amorphous In-Ga-Zn oxide (In:Ga:Zn = 3:2:1), O atom (neighbours Ga at 1.82 Å (which has 5 O), Zn at 1.91 Å (4 O), Zn at 1.93 Å (5 O)), defect-free, quenched sample 4 by LAK ΔSCF on r²SCAN geometries (remark: not checked against measurements; a learned potential made the glass) -> O 1s chemical shift in binding energy, referenced to the average of all O sites in the defect-free film -0.12 eV